Calculated properties

| Crystal | Symmetry | Method | Minimum optical phonon frequency ω_min at the Γ point (imaginary modes negative) [cm^-1] |
|---|---|---|---|
| YFe2Si2 | I4/mmm | SevenNet-l3i5 (machine-learned potential) | 142.6 |
| LiMgIrSn | F-43m | HSE | 134.0 |